Computed values

* α-cristobalite SiO<sub>2</sub>(101) with a surface NH<sub>2</sub> density of 4.9 nm⁻², band of the rock of NH2 bonded to Si (mixed with the motion of the slab's own bonds; Si-N stretch of NH2 bonded to Si; 4 modes per cell) at the reacting site after the step N-H* + HfCl4 → N-HfCl3* + HCl, A<sub>cell</sub> = 1.6 nm²: r2SCAN+rVV10 (remark: such values missed their lab check in r2SCAN+rVV10; one of several forms of this termination; the product may have lower forms) minimum harmonic wavenumber among the band's modes 891 cm-1, ν̃_harm of the band's highest-wavenumber component 925 cm-1, harmonic frequency ω seen with the IR field perpendicular to the surface plane 892 cm-1, harmonic frequency for in-plane polarization 899 cm-1